Computed values

- TiCrSe₂ (P3̄m1): DFT (PBE) DOS at the Fermi level 0.711 states/eV per atom, average band velocity magnitude at EF 2.553 10⁵ m/s, spin polarisation near the Fermi level -22.95 %, maximum atom-resolved spin moment 3.247 μB
- FeTi2S2Se2 (C2/m): DFT (PBE) DOS at the Fermi level 0.525 states/eV per atom
- (1 0 0) CoNiB₂ surface (Pmn2₁), 5.9 Å film: DFT-LDA DOS at the Fermi level 0.630 states/eV per atom
- RuCuAl₂ (P4/mmm): DFT (PBEsol) DOS at the Fermi level 0.308 states/eV per atom, average band velocity magnitude at EF 6.474 10⁵ m/s
- NbSiC₂, slab cut parallel to the (112̄0) plane, about 8 Å thick, with Ta for the outermost Nb: optB88-vdW DOS at the Fermi level 0.245 states/eV per atom
- Cu4Al (R-3m), (0001) surface, 10.4 Å film: DFT (PBE) (remark: doubtful) DOS at the Fermi level 0.369 states/eV per atom
- ScSbSTe₂ (R3m), 2D form, 2 layers: DFT (PBEsol) DOS at the Fermi level 0.223 states/eV per atom
- VCoCu (Imm2), (010) surface, 3.5 Å film: r2SCAN+rVV10 DOS at the Fermi level 0.843 states/eV per atom
- (0 1 0) AlBP₂ surface (Cm), 8.3 Å film: WC DOS at the Fermi level 0.352 states/eV per atom
- SnCuO₂ (P4mm), 2D form, 3 layers: r2SCAN meta-GGA (remark: doubtful) DOS at the Fermi level 0.241 states/eV per atom
- SbGaSe₂Te (R3m), 2D form, 3 layers: PBE+D4 DOS at the Fermi level 0.136 states/eV per atom
- TaSnSe₄ (P2/m), 2D form, 2 layers: PBE+D3(BJ) DOS at the Fermi level 0.429 states/eV per atom
- CsK4 (C2/m): r2SCAN meta-GGA DOS at the Fermi level 0.834 states/eV per atom
- TaSe2 (P63/mmc), sheet, 2 layers: DFT (PBE) DOS at the Fermi level 0.905 states/eV per atom
- (0 0 1) Ta₂NbGe₆ surface (C222), 6.7 Å film: DFT (PBEsol) DOS at the Fermi level 1.042 states/eV per atom
- RhCo (Amm2): r2SCAN meta-GGA DOS at the Fermi level 0.920 states/eV per atom, spin polarisation near the Fermi level -41.04 %, maximum atom-resolved spin moment 2.152 μB
- CoFe, slab cut parallel to the (110) plane, about 12 Å thick, with Ru for the outermost Fe: DFT (PBE) DOS at the Fermi level 0.780 states/eV per atom, spin polarisation near the Fermi level -40.85 %, maximum atom-resolved spin moment 2.846 μB
- (0 1 0) ZrTi₂N₃ surface (Immm), 8.8 Å film: rev-vdW-DF2 DOS at the Fermi level 0.470 states/eV per atom
- LiC₁₂ (P6/mmm), 2D form, 2 layers: PBE+D3(BJ) DOS at the Fermi level 0.135 states/eV per atom
- Ag (Fm-3m): DFT (PBEsol) DOS at the Fermi level 0.264 states/eV per atom, average band velocity magnitude at EF 14.22 10⁵ m/s
- (0001) TiGe surface (P6₃/mmc), 15.2 Å film: PBE+SOC DOS at the Fermi level 0.467 states/eV per atom
- δ1-molybdenum mononitride: DFT (PBE) DOS at the Fermi level 0.524 states/eV per atom, average band velocity magnitude at EF 6.539 10⁵ m/s
- PtNiGeSi, slab cut parallel to the (010) plane, about 12 Å thick, with Ru for the outermost Pt: DFT (PBE) DOS at the Fermi level 0.482 states/eV per atom
- ZrNb2 (Fmmm), (010) surface, 4.9 Å film: revPBE (remark: doubtful) DOS at the Fermi level 1.743 states/eV per atom
- (1 0 0) beta-tin-type indium(III) antimonide surface (I4̄m2), 17.9 Å film: r2SCAN meta-GGA DOS at the Fermi level 0.460 states/eV per atom
- L12 FeNi3 (Pm-3m): r2SCAN meta-GGA DOS at the Fermi level 0.620 states/eV per atom, average band velocity magnitude at EF 3.854 10⁵ m/s, spin polarisation near the Fermi level -59.05 %, maximum atom-resolved spin moment 3.160 μB; vs measured: ordered moment 2.99 μB (Cu3Au type, for Fe, ordered state)
- NbSSe (P6₃mc), 2D form, 3 layers: r2SCAN meta-GGA DOS at the Fermi level 0.958 states/eV per atom
- (101̄1) LiAg₃ surface (P6₃/mmc), 10.1 Å film: DFT (PBE) DOS at the Fermi level 0.265 states/eV per atom
- (0 0 1) NiCr₂Te₄ surface (C2/m), 11.9 Å film: r2SCAN meta-GGA DOS at the Fermi level 0.535 states/eV per atom, spin polarisation near the Fermi level 7.88 %, maximum atom-resolved spin moment 3.381 μB
- zinc tin trioxide (ZnSnO₃), slab cut parallel to the (001) plane, about 12 Å thick, with Se for the outermost O: DFT (PBE) DOS at the Fermi level 0.091 states/eV per atom
- 1T-platinum(IV) selenide, 2D form, 4 layers: optB88-vdW DOS at the Fermi level 0.199 states/eV per atom
- (0001) ordered Mg₀.₇₅Cd₀.₂₅ surface (P6₃/mmc), 5.1 Å film: DFT (PBE) (remark: doubtful) DOS at the Fermi level 0.469 states/eV per atom